DFT (PBE) run on monoclinic GeSiO4 (0 0 1) surface (P21/c), 9.4 Å thick finished: ⟨dNN⟩ = 1.736 angstrom, separation of the film's two opposite outermost atomic planes = 8.878 angstrom, separation of the closest pair of atoms = 1.639 angstrom
r2SCAN+D4 run on rhombohedral InF3 (indium trifluoride) (R-3c), (11-20)-oriented surface, 8.1 Å thick finished: EA = 6.16 eV
PET-OMat-S (machine-learned potential) run on orthorhombic MnCoAlIn (Imma) finished: bulk modulus B = 109 GPa
DFT (PBEsol) run on TaMn2 (P63/mmc) finished: lattice constant a = 4.747 angstrom, unit-cell parameter c = 7.791 angstrom; vs expt.: a = 4.87, c = 7.96 Å (C14)
HSE06@PBE run on tetragonal CdZnTe2 (1 1 0) surface (I-42d), 8.9 Å thick finished: IP = 5.68 eV
DFT (LDA) run on orthorhombic CdSbS2Cl (0 0 1) surface (Pnma), 6.4 Å thick finished: surface energy γ = 0.53 J m⁻²
DFT (PBE) run on trigonal Hf2CrN3 (10-10) surface (P-3m1), 11.0 Å thick finished: net magnetic moment μ = 0.25 Bohr magnetons per atom
PET-OMat-S (machine-learned potential) run on monoclinic W2Mo2SeTe7 (Pm), neutral vacancy on the Mo sublattice (next to 6 Te and 2 W), 24-atom cell, μi = μi(pure element) (remark: doubtful: it includes the strain energy of another functional's geometry) finished: defect formation enthalpy ΔHf = 1.93 eV
DFT (PBEsol) run on tetragonal Th3Si2 (1 0 1) surface (P4/mbm), 7.3 Å thick finished: E_vac − EF = 3.30 eV
DFT (r2SCAN) run on CaAlSi, (11-20) thin film, ~10 Å thick, indexed on the ordered crystal's axes, outermost Ca replaced by Sr finished: computed electronic band gap = 0.00 eV
DFT (PBE) run on rhombohedral Sr2OS (11-20) surface (R-3m), 3.9 Å thick finished: computed minimum vertical band gap = 2.863 eV
r2SCAN+D3(BJ) run on 1T'-TaTe2 (C2/m) finished: formation energy = -0.42 eV/atom
PBE+D4 run on hcp zinc metal (0001) surface (P63/mmc), 10.2 Å thick (remark: doubtful: it includes the strain energy of another functional's geometry) finished: surface energy γ = 0.59 J m⁻²; vs expt.: surface energy = 0.575 J/m² (hcp, single crystal, (0001) face, cleavage)
DFT (LDA) run on B20 CoSi (P213), (001) surface, 8.8 Å film (remark: doubtful: it includes the strain energy of another functional's geometry) finished: surface energy γ = 2.37 J m⁻²
hybrid DFT (HSE06) run on ScIn3Te4, (100) thin film, slab thickness of about 8 Å finished: EA = 4.31 eV
DFT (PBE) run on Bi3SbSe3Te3 (Cm), (010) surface, 8.5 Å film finished: EA = 3.81 eV